DFT results

Task: estimate the PBEsol ΔSCF on r2SCAN geometries result for silicon at the yttrium position in bixbyite O3Y2 (charge -1, on the Y site with 6 O at 2.25 to 2.33 Å, atom: Y with 6 O at 2.25 to 2.47 Å and 1 Si at 2.90 Å, 2.9 Å from the defect) (remark: such values missed their lab check, which had only other elements).
Answer: Y 3d XPS chemical shift vs. the equivalent site in the defect-free crystal -0.54 eV and Y 3d XPS chemical shift vs. the mean of all yttrium sites in the defect-free crystal -0.46 eV